[r²SCAN+rVV10] freestanding ZrO₂ membrane with (011) faces and 7 cation layers, derived from the antipolar orthorhombic Pbca polymorph, indexed with a = 10.1 Å, b = 5.3 Å, c = 5.1 Å, no adsorbates (remark: not checked against measurements): effective coordination number in cation layer 1 from the surface, averaged over both faces = 4.7, effective coordination number in cation layer 2 from the surface, averaged over both faces = 6.2, effective coordination number in cation layer 3 from the surface, averaged over both faces = 6.8, effective coordination number in cation layer 4 from the surface, averaged over both faces = 6.8
[r²SCAN+rVV10] slab model of the tetragonal Hf₀.₅Zr₀.₅O₂ (001) surface (P42/nmc, free-standing, 2 cation layers), indices defined for lattice constants 3.6, 3.6, 5.2 Å, hafnium and zirconium occupying alternate planes, double-sided adsorption with 2 H₂O per side in a 26 Å² cell (remark: not checked against measurements; the film left that phase as it relaxed, and what it became depends on the search): effective coordination number in cation layer 1 from the surface, averaged over both faces = 7.4
[r²SCAN+rVV10] freestanding HfO₂ membrane with (211) faces and 3 cation layers, derived from the antipolar orthorhombic Pbca polymorph, indexed with a = 10.0 Å, b = 5.2 Å, c = 5.0 Å, no adsorbates (remark: not checked against measurements): effective coordination number in cation layer 1 from the surface, averaged over both faces = 5.7, effective coordination number in cation layer 2 from the surface, averaged over both faces = 6.8